Calculated properties

ωB97M-V//ωB97X-D3(BJ) predicts that the gas-phase dissociation triaz → (CH3)2CHNNNC(CH3)2 + H (parent molecule: the neutral radical of the 1,3-diisopropyltriazenido ligand) (remark: not checked against measurements) has a ΔE$_{diss}$(0 K) of 1.46 eV.

CCSD(T)//ωB97X-D3(BJ) predicts that the unimolecular decomposition of SiOF$_{2}$(g) to SiF$_{2}$(g) and O(g) (remark: not checked against measurements) has a ΔE$_{diss}$(0 K) of 5.23 eV.

CCSD(T)//ωB97X-D3(BJ) gives the gas-phase dissociation SnH2(OMe2) → SnH(OMe2) + H (remark: not checked against measurements) a ΔE$_{diss}$(0 K) of 2.76 eV.

CCSD(T)//ωB97X-D3(BJ) predicts that the gas-phase dissociation CrO2F2 → CrOF2 + O (remark: not checked against measurements; some of this molecule's thresholds have a large triples correction) has a ΔE$_{diss}$(0 K) of 4.47 eV.

CCSD(T)//ωB97X-D3(BJ) predicts that the gas-phase dissociation BMe(NMe2) → B(NMe2) + CH3 (remark: not checked against measurements) has a ΔE$_{diss}$(0 K) of 2.80 eV.

PBE0-D3(BJ)//ωB97X-D3(BJ) predicts that the gas-phase dissociation SnMe3Br → SnMe3 + Br (remark: not checked against measurements) has a ΔE$_{diss}$(0 K) of 3.70 eV.

ωB97M-V//ωB97X-D3(BJ) gives the gas-phase dissociation [Cu(iPr-amd)]2 → Cu(iPr-amd) + Cu(iPr-amd) (iPr-amd: N,N'-diisopropylacetamidinato) (remark: not checked against measurements) a ΔE$_{diss}$(0 K) of 4.13 eV.

ωB97M-V//ωB97X-D3(BJ) predicts that the unimolecular decomposition of GaBr$_{2}$(g) to GaBr(g) and Br(g) (remark: not checked against measurements) has a ΔE$_{diss}$(0 K) of 1.43 eV.

ωB97M-V//ωB97X-D3(BJ) predicts that the unimolecular decomposition of SiFClI(g) to SiFCl(g) and I(g) (remark: not checked against measurements) has a ΔE$_{diss}$(0 K) of 1.06 eV.

B2GP-PLYP-D3(BJ)//ωB97X-D3(BJ) gives the unimolecular decomposition of TiCl$_{4}$(g) to TiCl$_{3}$(g) and Cl(g) (remark: not checked against measurements) a ΔE$_{diss}$(0 K) of 4.01 eV.

CCSD(T)//ωB97X-D3(BJ) gives the unimolecular decomposition of PF$_{2}$Cl(g) to PFCl(g) and F(g) (remark: not checked against measurements) a ΔE$_{diss}$(0 K) of 5.32 eV.

r2SCAN-D4//ωB97X-D3(BJ) predicts that the gas-phase dissociation SiH3(SiMe3) → SiH2(SiMe3) + H (remark: not checked against measurements) has a ΔE$_{diss}$(0 K) of 3.56 eV.

ωB97M-V//ωB97X-D3(BJ) gives bond scission in a free ZrCl$_{4}$(C$_{2}$H$_{4}$) molecule to form ZrCl$_{4}$ and C$_{2}$H$_{4}$ (remark: not checked against measurements) a ΔE$_{diss}$(0 K) of 0.22 eV.

CCSD(T)//ωB97X-D3(BJ) gives the unimolecular decomposition of ZnH(OH)(g) to Zn(OH)(g) and H(g) (remark: not checked against measurements) a ΔE$_{diss}$(0 K) of 3.49 eV.

B2GP-PLYP-D3(BJ)//ωB97X-D3(BJ) gives the gas-phase dissociation Hf(NMe2)2 → Hf(NMe2) + NMe2 (remark: not checked against measurements) a ΔE$_{diss}$(0 K) of 4.02 eV.

r2SCAN-D4//ωB97X-D3(BJ) gives the gas-phase dissociation GaF3(NCMe) → GaF3 + MeCN (NCMe: acetonitrile) (remark: not checked against measurements) a ΔE$_{diss}$(0 K) of 1.21 eV.

ωB97M-V//ωB97X-D3(BJ) predicts that the gas-phase dissociation Si(OtBu) → Si + OtBu (remark: not checked against measurements) has a ΔE$_{diss}$(0 K) of 4.62 eV.

CCSD(T)//ωB97X-D3(BJ) gives the unimolecular decomposition of CFCl$_{2}$(g) to CCl$_{2}$(g) and F(g) (remark: not checked against measurements) a ΔE$_{diss}$(0 K) of 4.07 eV.

PBE0-D3(BJ)//ωB97X-D3(BJ) predicts that the unimolecular decomposition of CFBrI$_{2}$(g) to CBrI$_{2}$(g) and F(g) (remark: not checked against measurements) has a ΔE$_{diss}$(0 K) of 4.15 eV.

PBE0-D3(BJ)//ωB97X-D3(BJ) predicts that the gas-phase dissociation CH2CHO → CH2=C=O + H (parent molecule: vinoxy radical) (remark: not checked against measurements) has a ΔE$_{diss}$(0 K) of 1.54 eV.

B2GP-PLYP-D3(BJ)//ωB97X-D3(BJ) gives bond scission in a free SiH$_{3}$(CF$_{3}$) molecule to form SiH$_{3}$ and CF$_{3}$ (remark: not checked against measurements) a ΔE$_{diss}$(0 K) of 3.55 eV.

B2GP-PLYP-D3(BJ)//ωB97X-D3(BJ) gives the gas-phase dissociation ZrCl3(NCO) → ZrCl3 + NCO (remark: not checked against measurements) a ΔE$_{diss}$(0 K) of 5.21 eV.

CCSD(T)//ωB97X-D3(BJ) gives the gas-phase dissociation Hacac → acac + H (parent molecule: acetylacetone (enol), acac: the neutral radical of the acetylacetonato ligand) (remark: not checked against measurements) a ΔE$_{diss}$(0 K) of 4.05 eV.

CCSD(T)//ωB97X-D3(BJ) predicts that the unimolecular decomposition of CH$_{2}$Br(g) to CHBr(g) and H(g) (remark: not checked against measurements; a ground state's spin is unsure; spin-contaminated) has a ΔE$_{diss}$(0 K) of 4.35 eV.